Calculated properties

1. wurtzite gallium nitride (space group P6_3mc), vacancy-In pair (V_Ga–In_Ga), charge -2, spin 1/2, about Cs symmetry, nucleus: N with 4 Ga at 1.94 to 1.97 Å, 2.96 Å from the atom with the most spin, mean of 2 alike: r2SCAN on HSE06 geometries (remark: in a test radical the isotropic part was over 25% off the all-electron value) isotropic part of the nitrogen-14 hyperfine tensor 5.64 MHz, nitrogen-14 anisotropic hyperfine parameter (A∥ − a)/2 2.38 MHz
2. c-boron nitride, H-S pair (H_i–S_N), charge +1, spin 1/2, about Cs symmetry, nucleus: N with 4 B at 1.53 to 1.57 Å, 3.6 Å from the atom with the most spin, mean of 2 alike: DD-PBE0 on HSE06 geometries (remark: this charge is never the stable one) isotropic part of the nitrogen-14 hyperfine tensor 7.27 MHz, nitrogen-14 anisotropic hyperfine parameter (A∥ − a)/2 0.52 MHz, e²Qq/h (¹⁴N) -0.28 MHz, local spin population from Voronoi analysis 0.010 electrons
3. wurtzite AlN (space group P63mc), Sb on N's site, charge -1, spin 1/2, about Cs symmetry, nucleus: N with 4 Al at 1.84 to 1.90 Å, 3.22 Å from the atom with the most spin: PBEsol on HSE06 geometries isotropic part of the nitrogen-14 hyperfine tensor 31.9 MHz, nitrogen-14 anisotropic hyperfine parameter (A∥ − a)/2 1.64 MHz, e²Qq/h (¹⁴N) -0.19 MHz, local spin population from Voronoi analysis 0.051 electrons